- decomposition of surface-bound cyclo[C(C(C)(CH))CHCHC(CH2)CHCH] to adsorbed cyclo[C(C(C)2)CHCHC(CH2)CHCH] and adsorbed H over Ru(0001): rev-vdW-DF2 (remark: this method missed its lab check) activation energy from the adsorbed reactant 0.47 eV
- reaction Mo(N(CH3)2)4* → Mo(CH3NCH2)(N(CH3)2)3* + H* on Mo(110): optB88-vdW//rev-vdW-DF2 (remark: the same calculation in rev-vdW-DF2 missed its lab check) activation energy from the adsorbed reactant 0.45 eV, transition-state level on the energy profile, with the gas-phase reactant as zero -3.53 eV